{"formula": "ScAlN2", "sg": "P3m1", "case": "-3% biaxial strain in the (0001) plane", "xc": "DFT-PBEsol", "remark": "doubtful", "effective mass of electrons [m₀]": 0.83}
{"formula": "B3N2P", "sg": "I-4m2", "xc": "DFT (LDA)", "effective mass of electrons [m₀]": 0.41}
{"formula": "In3BP4", "sg": "P-43m", "xc": "DFT-PBE", "effective mass of electrons [m₀]": 0.28}
{"formula": "wurtzite CdS", "sg": "P63mc", "case": "at 1.5 GPa", "xc": "PBE+D3", "effective mass of electrons [m₀]": 0.13, "experiment": "CdS (P63mc) at ambient pressure: electron mass = 0.21 m_e (average weighted mass)"}
{"formula": "zinc-blende AlAs", "sg": "F-43m", "case": "-1.6% biaxial strain in the (110) plane", "xc": "DFT-r2SCAN", "remark": "doubtful: the result may have an error that comes from the set-up or the analysis", "effective mass of electrons [m₀]": 0.32, "experiment": "unstrained AlAs (zincblende, F-43m): electron mass = 0.35 m_e (X minimum)"}
{"formula": "MgZn2O3 (magnesium zinc oxide)", "sg": "I4/mmm", "case": "uniaxial [001] strain of -2.25%", "xc": "DFT-PBEsol", "effective mass of electrons [m₀]": 0.24}
{"formula": "NaBr (sodium bromide)", "sg": "Fm-3m", "case": "in the unit cell of NaCl", "xc": "DFT-PBE", "effective mass of electrons [m₀]": 0.30}
{"formula": "MgCdSe2", "sg": "R-3m", "xc": "DFT-PBE", "effective mass of electrons [m₀]": 0.23}
{"formula": "KLaS2 (potassium lanthanum sulfide)", "sg": "R-3m", "case": "P = 1.5 GPa", "xc": "DFT-PBEsol", "effective mass of electrons [m₀]": 0.62}
{"formula": "wurtzite AlN", "sg": "P63mc", "xc": "GLLB-SC", "effective mass of electrons [m₀]": 0.32}
{"formula": "Al3P2Sb", "sg": "I-4m2", "case": "+1.6% equibiaxial strain in (001), other strain components zero", "xc": "DFT-PBEsol", "effective mass of electrons [m₀]": 0.34}
{"formula": "NaTaN2 (sodium tantalum nitride)", "sg": "R-3m", "xc": "PW91+SOC", "effective mass of electrons [m₀]": 0.61}
{"formula": "NaNCO", "sg": "R3m", "case": "-0.75% biaxial strain in the (0001) plane", "xc": "DFT-r2SCAN", "effective mass of electrons [m₀]": 0.62}
{"formula": "ScInN2 (scandium indium nitride)", "sg": "P3m1", "xc": "DFT-PBE", "effective mass of electrons [m₀]": 0.20}
{"formula": "LiBGeSe4", "sg": "I-4", "xc": "DFT-PBEsol", "effective mass of electrons [m₀]": 0.66}
{"formula": "ceria (CeO2)", "sg": "Fm-3m", "xc": "mBJ", "remark": "doubtful", "effective mass of electrons [m₀]": 4.24}